bixbyite In2O3 [Ia-3], vanadium (V, which isn't a vacancy) on In's site, charge +1, spin 1/2, on the In site with 6 O at a mean 2.19 Å, about C2 symmetry, nucleus: In with 6 O at 2.11 to 2.38 Å, 3.39 Å from the atom with the most spin, mean of 2 alike; HSE; quadrupolar coupling constant CQ of ¹¹⁵In: -109 MHz; nuclear quadrupole coupling asymmetry η: 0.48; local spin population from Voronoi analysis: 0.001 electrons; s-orbital spin population in the atom's PAW sphere: 0.001 electrons